Computed values

| formula | symmetry | case | functional | DOS near E_F (about ±0.4 eV) [states/eV per atom] |
|---|---|---|---|---|
| La5Si3O | P63/mcm | - | AM05 | 0.650 |
| La4GaSn3 | Pmm2 | - | WC | 0.857 |
| Te3Se4 | C2/m | neutral tellurium-site vacancy (VTe) (site 2 of 2), supercell size: 35 atoms | rVV10 | 0.364 |
| TiAlV2C4 | P-1 | - | mTASK | 0.286 |